PET-OMAD-S (machine-learned potential) gives Ag2CuAsTe4 [I-4] (+2% biaxial strain in the (110) plane) a lowest optical-branch frequency at the BZ center (negative for an imaginary mode) of 22.36 cm⁻¹.
r²SCAN gives GeSi2Sn [Cc] (+2% axial strain along [001] at fixed cross-section) a lowest optical-branch frequency at the BZ center (negative for an imaginary mode) of 81.06 cm⁻¹.
r²SCAN predicts that BrCl5Cs2Ge [I4mm] (+1.6% axial strain along [110] at fixed cross-section) has a lowest optical-branch frequency at the BZ center (negative for an imaginary mode) of 45.80 cm⁻¹.
SevenNet-0 (machine-learned potential) predicts that Rb3AsO4 (trirubidium arsenate) [P63] has a lowest optical-branch frequency at the BZ center (negative for an imaginary mode) of 40.60 cm⁻¹.
LDA predicts that Bi2GeTe4 [R-3m] has a lowest optical-branch frequency at the BZ center (negative for an imaginary mode) of 33.60 cm⁻¹.
PET-OMat-S (machine-learned potential) predicts that C3Nb2Ta3V [P3m1] has a lowest optical-branch frequency at the BZ center (negative for an imaginary mode) of 44.39 cm⁻¹.
r²SCAN predicts that AlBrH [Immm] (constrained to the TlHBr lattice) has a lowest optical-branch frequency at the BZ center (negative for an imaginary mode) of -108.9 cm⁻¹, a mean high-frequency relative permittivity of 3.933 and a long-wavelength index of refraction (isotropic average) of 1.983.
r²SCAN gives PbTe3 [P4/mmm] a lowest optical-branch frequency at the BZ center (negative for an imaginary mode) of 33.62 cm⁻¹.
rVV10 gives ZrPt2S2Te4 [P3m1] (+2.25% biaxial strain in the (0001) plane) a lowest optical-branch frequency at the BZ center (negative for an imaginary mode) of 24.90 cm⁻¹.
PBEsol predicts that NaSbTe2 [P4mm] has a lowest optical-branch frequency at the BZ center (negative for an imaginary mode) of -57.88 cm⁻¹.
HSE06 predicts that CdNiRhTl [F-43m] has a lowest optical-branch frequency at the BZ center (negative for an imaginary mode) of 111.4 cm⁻¹.
rVV10 gives WMo2S2Se4 [Cm] (+2.4% uniaxial strain along [010], other dimensions held) a lowest optical-branch frequency at the BZ center (negative for an imaginary mode) of 87.75 cm⁻¹.